Simulation summary

1. reaction Ru(CH3)Cp(CO)2* → Ru(CH3)Cp(CO)* + CO* on Ru(0001) precovered with 6.3 CH3 per nm², 1.59 nm² cell: RPBE//rev-vdW-DF2 (remark: the layer rearranges into a higher form than its reference, and a lower one may exist; the search may have missed a lower arrangement of the layer) transition-state destabilisation relative to the clean surface, both energies referenced to the gas (positive = less stable) 2.40 eV